Simulation summary

With r²SCAN on r²SCAN+rVV10 geometries, we obtain for a substrate-free HfO₂ film with a thickness of 8 cation layers, cut parallel to the (101) plane of the polar Pca21 crystal (polar axis c, 1×2 cell, with 3 × (OH⁻ added on the positive face and H⁺ added on the negative face) per 73 Å² cell) (remark: not checked against measurements) an E_rel of the parent crystal (reference: bulk monoclinic P21/c) of 61.7 meV per cation.
With LDA on r²SCAN+rVV10 geometries, we obtain for a substrate-free Hf₀.₅Zr₀.₅O₂ film with a thickness of 8 cation layers, cut parallel to the (011) plane of the polar Pca21 crystal (polar axis c, Hf and Zr in alternate planes, with 3 NH3 taken up on each face per 37 Å² cell) (remark: not checked against measurements) an E_rel of the parent crystal (reference: bulk monoclinic P21/c) of 43.3 meV per cation.
Calculations on a substrate-free ZrO₂ film with a thickness of 4 cation layers, cut parallel to the (111) plane of the polar Pca21 crystal (polar axis c, bare) with HSE06 on r²SCAN+rVV10 geometries (remark: not checked against measurements) yield an E_rel of the parent crystal (reference: bulk monoclinic P21/c) of 62.7 meV per cation and a vacuum level step across the film (positive-polarization side minus negative-polarization side) of -1.17 eV.